Calculated properties

[DFT (r2SCAN)] tetragonal intermetallic Mn2CoPt (space group P4/mmm, tetragonal): K0 = 186 GPa
[r2SCAN+U] CdMn2SnO6 (space group R3): formation energy from the elements = -1.84 eV/atom
[DFT (r2SCAN)] Ba4YPd3O12 (space group R-3m): O 2p electron count per atom (filled states) = 5.0, mean energy of the filled oxygen 2p states measured from the Fermi level = -2.27 eV
[r2SCAN+rVV10] rhombohedral thallium americium sulfide TlAmS2 (space group R-3m, rhombohedral): formation energy from the elements = -1.45 eV/atom
[r2SCAN+rVV10] rhombohedral AsIPb2 (space group R-3m, rhombohedral): bulk resistivity times mean free path along the axis where the product is largest = 694 ×10⁻¹⁶ Ω m²
[DFT (r2SCAN)] tetragonal intermetallic Sr9In4 (space group I4/m, tetragonal): V/N = 40.2 Å3/atom
[DFT (r2SCAN)] hexagonal titanium rhodium antimonide Ti6RhSb2 (space group P-62m, hexagonal): avg. Bader vol. (Ti) = 12.7 Å^3, avg. Bader vol. (Rh) = 26.2 Å^3, avg. Bader vol. (Sb) = 29.2 Å^3
[r2SCAN shifted to the HSE06 gap] SrPmAgS3 (space group P21/m): n(589 nm) at 38° from the a axis = 2.51, principal index of refraction at λ = 589 nm with vibration direction 51° from c = 2.55, refractive index along the b axis at 589 nm = 2.56
[r2SCAN+rVV10] monoclinic tin niobium telluride SnNb2Te4 (space group P2_1/c, monoclinic): computed Eg^SOC = 0.00 eV
[DFT (r2SCAN)] Ta2Ru3 (space group I4/mmm): formation energy from the elements = -0.30 eV/atom
[DFT (r2SCAN)] orthorhombic zirconium rhodium arsenide ZrRhAs (space group Pnma, orthorhombic): ε1 at 633 nm = 7.1, imaginary part of the dielectric function at 633 nm = 24
[hybrid DFT (HSE06)] triclinic CuLu2O14S2Te2 (space group P-1, triclinic): computed energy gap = 4.38 eV